Ag2 Cu2 Zn3 (C2/m) by r2SCAN → ρλ figure of merit along the worst transport axis 10.2 ×10⁻¹⁶ Ω m²
Al1 Cu1 Ni2 (Cmmm) by r2SCAN → ρλ figure of merit along the worst transport axis 15.3 ×10⁻¹⁶ Ω m²
Mg3Ga2Sn2 (C2/m) by r2SCAN → ρλ figure of merit along the worst transport axis 29.4 ×10⁻¹⁶ Ω m²
Au1 Sb2 Ti6 (P-62m) by r2SCAN → ρλ figure of merit along the worst transport axis 66.5 ×10⁻¹⁶ Ω m²
Cu7 Pd1 Zn4 (P-1) by r2SCAN → ρλ figure of merit along the worst transport axis 9.60 ×10⁻¹⁶ Ω m²
Fe1 Hf1 Si2 Zr1 (C2/m) by r2SCAN → ρλ figure of merit along the worst transport axis 39.2 ×10⁻¹⁶ Ω m²
NbRhGa2 (P4/mmm) by r2SCAN → ρλ figure of merit along the worst transport axis 13.2 ×10⁻¹⁶ Ω m²
Al1 Cr1 Pt6 (P4/mmm) by r2SCAN → ρλ figure of merit along the worst transport axis 10.0 ×10⁻¹⁶ Ω m², current spin polarization -7 %
Ca2 Mg3 Sr2 (Cmmm) by r2SCAN → ρλ figure of merit along the worst transport axis 17.5 ×10⁻¹⁶ Ω m²
Al8 La3 Zn3 (Immm) by r2SCAN → ρλ figure of merit along the worst transport axis 25.0 ×10⁻¹⁶ Ω m²
Cu1 Ga4 Pt1 Sc2 (Amm2) by r2SCAN → ρλ figure of merit along the worst transport axis 39.3 ×10⁻¹⁶ Ω m²
Ga2 N1 Nb4 (Pbam) by r2SCAN → ρλ figure of merit along the worst transport axis 46.1 ×10⁻¹⁶ Ω m²